First-principles data

Within MS-PBEl, the Ba-Au-Sn compound BaAu2Sn2 in I4/mmm (strained +3% in shear between [110] and [001]) is found to have a calculated band gap of 0.0 eV.